Cu2VTi(1 0 0) surface (P4/nmm, No. 129) | r²SCAN | work function: 3.79 eV
chalcopyrite InCuSe2 | HSEsol | computed least direct gap: 0.80 eV | computed band gap with spin-orbit coupling: 0.71 eV | density: 5.83 g/cm³ | energy above competing phases: -71 meV/atom [experiment: band gap 1.0 eV, band gap 1.04 eV (chalcopyrite, 300 K), density 5.77 g/cm³ (chalcopyrite)]
Hf4N5(1 0 0) surface (I4/m, No. 87) | LDA | work function: 2.75 eV
Sn3Se4(0001) surface (R-3m, No. 166) | the study of adsorption in HSE06 (starting from r2SCAN's structures) | adsorption energy of CO by HSE06: 0.00 eV